{"formula": "indium fluoride", "sg": "R-3c", "experimental value": "density = 4.39 g/cm³ (hexagonal, 298 K), cohesive energy = 4.31 eV per atom (heats of formation)", "xc": "DFT-r2SCAN", "crystal density [g/cm3]": 4.82, "cohesive energy of the solid [eV atom⁻¹]": 4.06}
{"formula": "Cs2SrBeI6", "sg": "Cmc2_1", "xc": "DFT-HSE06", "calculated smallest direct gap [eV]": 4.84}
{"formula": "Cs2Se2O5", "sg": "C2/c", "xc": "DD-r2SCANH with spin-orbit coupling", "calculated bandgap energy [eV]": 7.31}
{"formula": "Na3TcO2N2", "sg": "Fmm2", "xc": "DFT-HSE06", "calculated smallest direct gap [eV]": 3.48}
{"formula": "half-Heusler ZrRhBi", "xc": "r2SCAN+rVV10", "magnetic moment [μ_B/atom]": 0.00}
{"formula": "RbHgGeF6", "sg": "P-1", "xc": "the Bethe-Salpeter equation (on r2SCAN's bands)", "lowest singlet exciton binding energy from the Bethe–Salpeter equation [eV]": 2.440, "energy offset ΔE of the lowest optically bright exciton from the lowest singlet state [meV]": 30, "energy of the first non-dark singlet exciton relative to the lowest singlet [meV]": 0.000, "total oscillator strength of the lowest bright exciton [per nm³]": 0.25, "oscillator strength of the first bright exciton along its strongest polarization direction [per nm³]": 0.8, "energy of the lowest singlet exciton relative to the lowest triplet [meV]": 1226.8}
{"formula": "Ba4Bi3Te5", "sg": "P-3m1", "xc": "a learned potential, on a structure that the potential relaxed and DFT didn't", "V_MLIP (MLIP-relaxed geometry, not DFT-relaxed) [Å3/atom]": 39.33, "E_f (MLIP energy and geometry, not DFT-relaxed) [eV atom⁻¹]": -1.334, "MLIP energy above competing phases (MLIP-relaxed structure, no DFT relaxation) [meV atom⁻¹]": 92}
{"formula": "CsRaOs4P4", "sg": "P4/mmm", "xc": "DFT-r2SCAN", "crystal density [g/cm3]": 9.43, "ΔE vs. competing phases [meV atom⁻¹]": -10, "cohesive energy of the solid [eV atom⁻¹]": 5.43, "electronic density of states at the Fermi level N(EF) [per eV per atom]": 0.42}